{"compound": "AlPt5(010) surface", "space_group": "Cmmm, no. 65", "system": "11.7 Å film", "method": "BEEF-vdW", "workfunction [eV]": 5.65}
{"compound": "MgScRhZn", "space_group": "F-43m", "system": "(110) surface, 9.0 Å film", "method": "DFT (r2SCAN)", "workfunction [eV]": 3.54}
{"compound": "Ga8MgPd6(10-11) surface", "space_group": "R-3, no. 148", "system": "11.8 Å film", "method": "r2SCAN+SOC", "workfunction [eV]": 4.53}
{"compound": "In3Te(001) surface", "space_group": "Pnma, no. 62", "system": "16.1 Å film", "method": "DFT (r2SCAN)", "workfunction [eV]": 4.00}
{"compound": "L12 Ir3Ta(311) surface", "space_group": "Pm-3m, no. 221", "system": "4.7 Å film", "method": "DFT (LDA)", "workfunction [eV]": 4.66}
{"compound": "Al2Ti(100) surface", "space_group": "Pmmn, no. 59", "system": "6.2 Å film", "method": "DFT (PBEsol)", "workfunction [eV]": 3.77}
{"compound": "AgCu5(100) surface", "space_group": "Cmmm, no. 65", "system": "10.9 Å film", "method": "DFT (LDA)", "workfunction [eV]": 4.92}
{"compound": "AlFe3Ge", "system": "slab cut parallel to the (10-11) plane, about 8 Å thick (on the ordered crystal's own axes), with Zn for the outermost Al", "method": "DFT (PBEsol)", "workfunction [eV]": 4.35}
{"compound": "MoSiTi(001) surface", "space_group": "Pnma, no. 62", "system": "12.0 Å film", "method": "vdW-DF2", "workfunction [eV]": 4.27}
{"compound": "CuNb5(101) surface", "space_group": "P4/mmm, no. 123", "system": "12.4 Å film", "method": "DFT (r2SCAN)", "workfunction [eV]": 3.47}
{"compound": "ThCr2Si2-type Co2Si2Sr(100) surface", "system": "3.9 Å film", "method": "DFT (r2SCAN)", "workfunction [eV]": 3.49}
{"compound": "Au3Sc4Sn(10-10) surface", "space_group": "R-3m, no. 166", "system": "4.2 Å film", "method": "DFT (PBEsol)", "workfunction [eV]": 3.62}